Calculated properties

r2SCAN meta-GGA gives SnAu₄Pd [C2/m] a lowest optical-branch frequency at the BZ center (negative for an imaginary mode) of 41.81 cm^-1.

MACE-MPA-0+D3(BJ) (machine-learned potential) predicts that Ga₄SeS₃ [Cm] has a lowest optical-branch frequency at the BZ center (negative for an imaginary mode) of 64.87 cm^-1.

PBEsol+D3(BJ)-ATM predicts that K₃H₂Cl [P3̄m1] has a lowest optical-branch frequency at the BZ center (negative for an imaginary mode) of 73.34 cm^-1, an average high-frequency dielectric constant of 2.705, a long-wavelength index of refraction (isotropic average) of 1.645 and an optical anisotropy Δn (ne − no) of 0.001.

DFT (PBEsol) gives In₅ZnY [P4/mmm] a lowest optical-branch frequency at the BZ center (negative for an imaginary mode) of 57.46 cm^-1, a phonon-limited in-plane resistivity ρab at 300 K of 20.01 μΩ cm, a ρph(300 K) along c of 20.32 μΩ cm, a λ of 0.611 and an electronic mean free path ℓ at 300 K of 7.094 nm.